Calculated properties

With r²SCAN molecular dynamics, we obtain for a recoil event initiated on the tungsten sublattice of WSe2 (tungsten selenide) (2H polytype (6 Se neighbours), 150-atom box at 0 K on the r2SCAN+rVV10 lattice, knock-on velocity parallel to [-1 0.5 0.5 0.29], 24° from head-on at a bonded neighbour, clearing the Se atom 2.3 Å ahead by 1.0 Å) a peak displacement of the struck atom (29.7 eV recoil) of 3.90 Å, a peak displacement of the struck atom (32.6 eV recoil) of 4.07 Å and a peak displacement of the struck atom (35.7 eV recoil) of 6.02 Å.